Calculated properties

According to EAM (force field), a (1 0 0) slab of W-Co-Ni compound WCo2Ni [I4/mmm] (slab thickness = 5.4 Å) has a surface formation energy of 2.14 J/m².

At the TM level, the (10-11) surface of La2Pd6Sn [P-3m1] (7.7 Å film) (remark: doubtful: it includes the strain energy of another functional's geometry) shows a surface formation energy of 1.35 J/m².

At the GGA-PBEsol level, a (11-20) slab of CaHgBr2 (calcium mercury bromide) [R-3m] (slab thickness = 10.4 Å) shows a surface formation energy of 0.18 J/m².

At the vdW-DF-cx level, a (0 1 0)-oriented ordered Hg0.2Zn0.8S0.6Se0.4 surface [Imm2] (slab thickness = 7.9 Å) shows a surface formation energy of 0.57 J/m².

At the r2SCAN+rVV10 level, a (0 1 0)-oriented Ag2GeTe3 surface [Cc] (slab thickness = 20.0 Å) (remark: doubtful: it includes the strain energy of another functional's geometry) shows a surface formation energy of 0.40 J/m².

At the r2SCAN+D3(BJ) level, the (100) surface of Au3InGaSb [P21/m] (7.7 Å film) (remark: doubtful: it includes the strain energy of another functional's geometry) shows a surface formation energy of 0.91 J/m².

According to r²SCAN, a (1 1 0) slab of Ni-Au-Sn compound NiAuSn3 [P21/c] (slab thickness = 9.2 Å) has a surface formation energy of 0.45 J/m².

According to BLYP+D3, the (010) surface of InAl4As3Sb2 [Cm] (6.3 Å film) (remark: doubtful: it includes the strain energy of another functional's geometry) has a surface formation energy of 0.80 J/m².

At the PET-MAD-S 1.6 (machine-learned potential) level, a (0 1 0)-oriented ordered Hf0.5Ti0.5Ge2 surface [Amm2] (slab thickness = 7.4 Å) shows a surface formation energy of 1.63 J/m².

At the r²SCAN level, a (1 0 0) slab of CsNa2TaS4 (cesium sodium tantalum sulfide) [I-42m] (slab thickness = 10.8 Å) shows a surface formation energy of 0.27 J/m².

According to HSE, a (10-10) slab of Ti3Cu4Ge2 (titanium copper germanide) [P-62m] (slab thickness = 10.6 Å) (remark: doubtful: it includes the strain energy of another functional's geometry) has a surface formation energy of 2.06 J/m².

At the MACE-MPA-0 (machine-learned potential) level, a (0 0 1)-oriented γ-FeLiO2 surface [I41/amd] (slab thickness = 4.1 Å) shows a surface formation energy of 0.79 J/m².

According to PET-MAD-S 1.6 (machine-learned potential), a (1 0 0) slab of MgLaPdSi2 (magnesium lanthanum palladium silicide) [I-4m2] (slab thickness = 8.3 Å) has a surface formation energy of 1.36 J/m².

At the HSE12 level, the (11-20) surface of Cs2KI3 [P-3m1] (10.5 Å film) (remark: doubtful: it includes the strain energy of another functional's geometry) shows a surface formation energy of 0.14 J/m².

According to PET-OMAD-S (machine-learned potential), the (10-10) surface of TiRhAs [P-62m] (5.6 Å film) has a surface formation energy of 1.95 J/m².

According to r²SCAN, the (110) surface of MoRhPt [I4mm] (7.7 Å film) has a surface formation energy of 2.71 J/m².

According to GGA-PBEsol, a (1 1 1) slab of Mn8N (manganese nitride) [Fm-3m] (slab thickness = 4.1 Å) (remark: doubtful) has a surface formation energy of 3.23 J/m².

At the HSE level, the (100) surface of ScRuCoP2 [I-4m2] (3.8 Å film) (remark: doubtful: it includes the strain energy of another functional's geometry) shows a surface formation energy of 1.85 J/m².

According to HISS, the (100) surface of LaIr2GaGe [P4/nmm] (8.4 Å film) (remark: doubtful: it includes the strain energy of another functional's geometry) has a surface formation energy of 1.54 J/m².

At the HSE level, a (1 0 1) slab of Co-Pt-Al compound Co3Pt2Al [P4/mmm] (slab thickness = 10.4 Å) (remark: doubtful: it includes the strain energy of another functional's geometry) shows a surface formation energy of 1.28 J/m².

According to r²SCAN, a (1 1 0) slab of La-Ni-Cu compound LaNiCu2 [P-1] (slab thickness = 12.1 Å) has a surface formation energy of 1.14 J/m².

At the HSE level, a (1 1 0) slab of Nb-Mn-Ir-Al compound NbMnIrAl [F-43m] (slab thickness = 4.3 Å) (remark: doubtful: it includes the strain energy of another functional's geometry) shows a surface formation energy of 1.72 J/m².

At the HSE12s level, a (0 0 1) slab of MgHf2S4 (magnesium hafnium sulfide) [C2/m] (slab thickness = 16.4 Å) (remark: doubtful: it includes the strain energy of another functional's geometry) shows a surface formation energy of 1.67 J/m².

At the GGA-PBEsol level, the (100) surface of Ba2Mn3As2O2 [I4/mmm] (7.8 Å film) (remark: not the ground state) shows a surface formation energy of 1.01 J/m².

According to rev-vdW-DF2, a (1 0 0) slab of HfTaSi (hafnium tantalum silicide) [P4/nmm] (slab thickness = 5.7 Å) (remark: doubtful: it includes the strain energy of another functional's geometry) has a surface formation energy of 2.69 J/m².

At the HSE level, a (10-10) slab of Sr-Mg-Al compound SrMgAl4 [P6/mmm] (slab thickness = 12.0 Å) (remark: doubtful: it includes the strain energy of another functional's geometry) shows a surface formation energy of 1.01 J/m².

At the GGA-PBEsol level, a (10-10) slab of Hf6CuTe2 (hafnium copper telluride) [P-62m] (slab thickness = 6.5 Å) shows a surface formation energy of 1.44 J/m².

At the r²SCAN level, a (10-10) slab of Mg-Pd-Ga-Al compound Mg3PdGa2Al3 [P-62m] (slab thickness = 17.8 Å) shows a surface formation energy of 1.06 J/m².

At the WC level, a (1 0 0) slab of Y-Rh-Au compound Y2Rh2Au [P4/mbm] (slab thickness = 7.1 Å) (remark: doubtful: it includes the strain energy of another functional's geometry) shows a surface formation energy of 1.61 J/m².

At the r²SCAN level, the (110) surface of PbZrF6 [Cmme] (6.2 Å film) shows a surface formation energy of 0.38 J/m².

At the HISS level, a (1 0 0) slab of SrPdMnGe2 (strontium palladium manganese germanide) [I-4m2] (slab thickness = 6.4 Å) (remark: doubtful: it includes the strain energy of another functional's geometry) shows a surface formation energy of 1.11 J/m².

At the HSEsol level, a (1 0 0)-oriented Zn3SSeTe surface [Imm2] (slab thickness = 8.1 Å) (remark: doubtful: it includes the strain energy of another functional's geometry) shows a surface formation energy of 0.37 J/m².